Formula & Space group & System & Theory & Remark & Result \\
\hline
Ir6NiGa5 & - & (001)-oriented slab, roughly 13 Å in thickness, a {110} face of the cubic parent, outermost gallium substituted with aluminum & HSE06 hybrid DFT & - & D(E) averaged from about 0.2 eV below to about 0.2 eV above EF 0.231 states/eV per atom; spin polarization P close to the Fermi level 6.46 %; maximum spin magnetic moment on a single atom 1.291 μ_B \\
Mg2PdAu4Zn & P4/mmm & In substituting for Au, 1 in 16 & GGA-PBEsol & doubtful & D(E) averaged from about 0.4 eV below to about 0.4 eV above EF 0.290 states/eV per atom \\
tetragonal Li2RaSnSe4 & I-42m & (100) face, film 3.6 angstroms in thickness & HSE06 hybrid DFT & - & calculated energy band gap 2.7 eV \\
tetragonal ordered Hf0.8Zr0.2C & I4/m & - & MACE-MPA-0 (machine-learned potential) & - & lowest ω_opt(Γ) (< 0 if imaginary) 148.1 cm-1 \\
Sc2Pt10SbAs & I4/mmm & - & GGA-PBEsol & - & shear modulus (VRH average) 72.70 GPa; Young's modulus E in the Hill approximation 195.0 GPa; ω_max(Γ) of the simulation cell 261.0 cm-1; formation energy referenced to the P4/mmm phases of ScPt5Sb and ScPt5As 14.70 meV/atom; Poisson's ratio (Voigt–Reuss–Hill average) 0.341; aggregate compressional wave velocity VP 4.332 km s⁻¹ \\
Ba2LaRuS5O & I4mm & - & SevenNet-l3i5 (machine-learned potential) & not the ground state; doubtful: the cell and its end members may not have kept one structure & formation energy referenced to the Fm-3m phases of Ba2LaRuO6 and Ba2LaRuS6 8.120 meV/atom \\
rhombohedral FeRh4Si2 & R-3m & - & GGA-PBEsol & - & cell length a 4.050 Å; c lattice constant 19.90 Å; ρ_calc 9.230 g cm⁻³; mean NN distance 2.432 Å; minimum nearest-neighbour distance 2.394 Å \\
cubic WRh3 & Pm-3m & (311) face, film 10.4 angstroms in thickness & r2SCAN meta-GGA & - & work function 4.5 eV \\
NiCuAl2 & Fm-3m & - & PET-OMat-S (machine-learned potential) & - & volume per atom 13 Å3/atom \\
cubic YPo & Fm-3m & (10-10) face, film 3.8 angstroms in thickness & GGA-PBEsol & - & surface energy σ 0.7 J/m² \\
tetragonal ordered AlP0.25As0.5Sb0.25 & I-42m & tin-on-aluminum substitution (Sn_{Al}), substituted fraction x = 1/16 & r2SCAN meta-GGA & - & cell length a 5.796 Å; c lattice constant 11.47 Å; mean dopant-site bond length (CN = 4) 2.686 Å; volume change per atom 1.455 % \\
orthorhombic Sr2HfS4 & Pbam & (100) face, film 18.2 angstroms in thickness & PET-MAD-S 1.6 (machine-learned potential) & - & surface energy σ 1.0 J/m² \\
tetragonal Ca4In2O & I4_1/amd & (001) face, film 13.7 angstroms in thickness & GGA-PBEsol & - & surface energy σ 0.8 J/m² \\
orthorhombic magnesium silicide (Mg2Si) & Pnma & (010) face, film 4.2 angstroms in thickness & GGA-PBEsol & - & electron affinity χ 3.4 eV \\
orthorhombic Y4Au3Zn & Pmm2 & neutral gold vacancy (V_{Au}) (site 2 of 3), 32 atoms per supercell, pure elements as reference & MACE-MPA-0 (machine-learned potential) & - & energy of formation 2.2 eV \\
SrAuP & Immm & (100) surface, 8.6 Å film & r²SCAN+SOC & - & VBM depth below vacuum 3.6 eV \\